With r²SCAN, we obtain for the BiPd₆Zr (1 1 3) surface (P4/mmm) a surface energy of 1.32 J/m². Calculations on TiCaTeO₆ (P312) with HSEsol yield a ΔEf of -2.39 eV per atom. With r²SCAN+rVV10, we obtain for Cu₃Te₂Se (Imm2) a ΔEf of -0.08 eV per atom. With r²SCAN+rVV10, we obtain for ZnLaCsTe₃ (Cmcm) a shear modulus of elasticity of 11 GPa and a Young's modulus of 27 GPa. Calculations on the (11-2) surface of Ag2ZnSnSe3S (Cm) with HSE06, as a correction to r²SCAN+rVV10 (remark: a learned potential puts a cut that couldn't be used 0.09 J/m² lower) yield a HSE06 ionisation potential (IP) of 5.71 eV and a depth of the HSE06 conduction band edge below the vacuum level at the most stable surface of 4.84 eV. Calculations on the HgTlCl₃ (0 1 2) surface (Pnma) with r²SCAN+rVV10 yield a surface energy of 0.29 J/m². Calculations on Nb₁₄Ba₁₃O₄₂ (P1̄) with r²SCAN yield a K0 of 187 GPa. With r²SCAN, we obtain for the Ag₃GeO₄ (2 0 1̄) surface (C2) (remark: perhaps lowered by a distortion) a surface energy of 0.47 J/m². With RPBE, we obtain for Zr₅ScN₆ (C2/m) a ΔE_H (RPBE) of -0.11 eV, an adsorption energy of OH calculated with the RPBE functional of -1.393 eV and a RPBE ΔΔE_ads (H − OH) of 1.28 eV. Calculations on GaLuO₃ (P6₃cm) with HSE yield a calculated energy band gap of 4.58 eV. With r²SCAN, we obtain for the Hf₂YN₃ (101̄2) surface (P3̄m1) (slab: large) a DFT-r2SCAN adsorption energy of atomic hydrogen of -0.665 eV. Calculations on the (001) surface of Re2Al (I4/mmm) with GGA-PBEsol yield a workfunction of 4.15 eV.